Simulation summary

Crystal; Space group; System; Theory; Result
Sn2GeS4; Cc; -; DFT-r2SCAN; "density 3.62 g/cm³; energy above competing phases 45 meV/atom; cohesive energy 3.59 eV/atom"
Cd3Te2Br2; P-4m2; -; r2SCAN+rVV10; "density 5.35 g/cm³; energy above competing phases 54 meV/atom; cohesive energy 2.40 eV/atom"
LiTlO2; Fd-3m; -; DFT-r2SCAN; theoretical band gap 1.3 eV
Li2Be2SiAs; P4mm; -; r2SCAN+rVV10; "density 2.68 g/cm³; energy above competing phases 126 meV/atom; cohesive energy 3.44 eV/atom; states at Fermi level 0.11 per eV per atom"
Lu2ZrSb2; P4/nmm; -; r2SCAN+rVV10; magnetic moment 0.0 μB per atom
CaPbSb2I4; P3m1; -; r2SCAN+rVV10; magnetic moment 0.0 μB per atom
Mg3InAs3; C222_1; -; DFT-r2SCAN; formation energy -0.6 eV per atom
LiBeAs; Pnma; -; DFT-HSE06; theoretical band gap 1.6 eV
SrMgGe2O6; C2/c; temperature: 300; Boltzmann equation in PET-MAD, on a structure that the potential relaxed and DFT didn't; "mean lattice thermal conductivity at 300 K by the Boltzmann equation in a learned potential 4.05 W/(m K); lattice thermal conductivity in its best direction at 300 K by the Boltzmann equation in a learned potential 4.71 W/(m K); lattice thermal conductivity in its worst direction at 300 K by the Boltzmann equation in a learned potential 3.54 W/(m K); ratio of the best direction's lattice thermal conductivity to the worst's at 300 K by the Boltzmann equation in a learned potential 1.33; mean lattice thermal conductivity with one isotope of each element at 300 K by the Boltzmann equation in a learned potential 4.08 W/(m K); mean width of the phonons, as a share of their frequency, at 300 K by the Boltzmann equation in a learned potential 2.0 %"
NaLi3(BF4)4; P2/m; -; HSE06, on the structure from r2SCAN; electronic permittivity in HSE06 1.77
Ba2H2ICl; P4mm; -; DD-r2SCANH with spin-orbit coupling; excess of the least direct gap over the band gap by DD-r2SCANH 0.00 eV
Tl2CuTaSe4; Fddd; -; DFT-PBE; "density 6.59 g/cm³; energy above competing phases 23 meV/atom; cohesive energy 3.82 eV/atom"